Calculated properties

diamond cubic silicon (Fd-3m, no. 227), substitutional Mn dopant (Mn_Si), charge -1, spin 2, about Cs symmetry, nucleus: Si with 4 Si at 2.33 to 2.36 Å, 3.87 Å from the atom with the most spin, mean of 2 alike | HSE06 (remark: may be spin-contaminated; the isotropic part lacks core polarization) | smallest-magnitude principal value of the ²⁹Si hyperfine tensor: -3.60 MHz | ²⁹Si A-tensor principal component of second-largest magnitude: -3.75 MHz | largest-magnitude principal value of the ²⁹Si hyperfine tensor: -4.78 MHz